Simulation summary

crystal  space group  case  method  result
MgRh₄CoGa₂  No. 123  sheared by +1.2% between the [001] and [110] axes  DFT (LDA)  density of states within about 0.2 eV of the Fermi energy 0.806 states/eV per atom; spin polarization around the Fermi energy -53.63 %; largest on-site spin moment 1.923 Bohr magnetons; strain energy 0.712 meV per atom; shear stress component 1.461 GPa
Co2Ag3Al2  C2/m  -0.8% biaxial strain in the (001) plane  WC  density of states within about 0.2 eV of the Fermi energy 0.688 states/eV per atom
SrAg2Ga3  P6/mmm  -  DFT (PBEsol)  density of states within about 0.2 eV of the Fermi energy 0.279 states/eV per atom
VMoPtNi  No. 47  -  DFT (r2SCAN)  density of states within about 0.2 eV of the Fermi energy 0.872 states/eV per atom; average Fermi velocity 3.223 10⁵ m/s